Computed values

Within r2SCAN, gallium niobium fluoride (GaNb2F11) (space group Ibam) is found to have a ΔE(VB1–VB2) of 0.03 eV. Within r2SCAN, RbNa3Cu2As2 (space group Pm) is found to have a ΔE(VB1–VB2) of 0.03 eV. barium calcium zinc fluoride (BaCaZnF6) (space group Imma) was studied in r2SCAN, where its ΔE(VB1–VB2) equals 0.29 eV. francium magnesium antimonide (FrMg4Sb3) (space group P4/mmm) was studied in r2SCAN+rVV10, where its ΔE(VB1–VB2) equals 0.00 eV. Cl3O10Se2Y5 (space group C2/m) was studied in r2SCAN, where its ΔE(VB1–VB2) equals 0.00 eV. Within r2SCAN+rVV10, MoS6Se2W3 (space group P-6m2) is found to have a ΔE(VB1–VB2) of 0.05 eV. lead thulium sulfide (PbTm2S4) (space group Pnma) was studied in r2SCAN, where its ΔE(VB1–VB2) equals 0.00 eV. Cs2HgPb intermetallic (space group Cmcm) was studied in r2SCAN, where its ΔE(VB1–VB2) equals 0.42 eV.